Simulation summary

## CoNb4Te4 (Pbam, No. 55)
r2SCAN+rVV10 results
energy of formation: -0.48 eV per atom

## C18H15AgN4O4 (P-1, No. 2)
r2SCAN+rVV10 results
energy of formation: -0.21 eV per atom

## LuCo3B2 (P6/mmm, No. 191)
r²SCAN results
energy of formation: -0.44 eV per atom

## YMgCu2 (Amm2, No. 38)
r²SCAN results
energy of formation: -0.15 eV per atom